Calculated properties

formula & space group & system & theory & remark & result \\
\hline
LiSbOSe & R3m & - & vdW-DF-C09 & - & hole conductivity effective mass (directional harmonic mean) 0.632 m_0 \\
B1 N1 & P6_3/mmc, no. 194 & (0001) biaxial strain, ε = +0.5% & LDA & doubtful & hole conductivity effective mass (directional harmonic mean) 1.105 m_0 \\
Ga1 N3 Sc1 Y1 & C2/m, no. 12 & fixed YScAlN3 cell & PBE & - & hole conductivity effective mass (directional harmonic mean) 0.444 m_0 \\
Mg1 O2 Zn1 & R-3m, no. 166 & +2.4% [0001] uniaxial strain, lateral dimensions fixed & LDA & - & hole conductivity effective mass (directional harmonic mean) 1.074 m_0 \\
Ge1 Hf2 O8 Si1 & Pmmm, no. 47 & - & PBE & - & hole conductivity effective mass (directional harmonic mean) 2.336 m_0 \\
Pt2 S6 Sn1 & P-31m, no. 162 & +2% biaxial (0001) strain at constant perpendicular cell length & PBE+D3(BJ) & - & hole conductivity effective mass (directional harmonic mean) 0.825 m_0; total energy per atom referenced to zero strain 9.817 meV/atom; mean biaxial stress (tension positive) 3.846 GPa \\
ferroelectric orthorhombic HfO2 & - & at a pressure of 2.5 GPa & PBEsol & - & hole conductivity effective mass (directional harmonic mean) 1.940 m_0 \\
F1 H6 Na1 O6 S1 & R3, no. 146 & - & PBE & - & hole conductivity effective mass (directional harmonic mean) 4.828 m_0 \\
Mg1 O6 Sn5 & P4mm, no. 99 & (001) biaxial strain, ε = +2.25% & SCAN & - & hole conductivity effective mass (directional harmonic mean) 1.471 m_0 \\
Al4 As1 P3 & R3m, no. 160 & applied [0001]–[11-20] shear of +1.5% & PBE & - & hole conductivity effective mass (directional harmonic mean) 0.339 m_0; total energy per atom referenced to zero strain 0.600 meV/atom; shear stress 0.598 GPa \\
Al1 Li3 Sr1 Te4 & P-43m, no. 215 & (001) biaxial strain, ε = +2% & r2SCAN & - & hole conductivity effective mass (directional harmonic mean) 0.828 m_0 \\
Al1 In5 P6 & P-4m2, no. 115 & - & PBEsol & - & hole conductivity effective mass (directional harmonic mean) 0.167 m_0 \\